Computed values

Task: estimate the r²SCAN+rVV10 result for CsCePdS<sub>3</sub> (cesium cerium palladium sulfide) [#11].
Answer: centroid of the occupied Pd 4d PDOS (E<sub>F</sub> = 0) -2.82 eV, number of 3p electrons per sulfur atom in filled states 4.6 and centroid of the occupied S 3p PDOS (E<sub>F</sub> = 0) -2.84 eV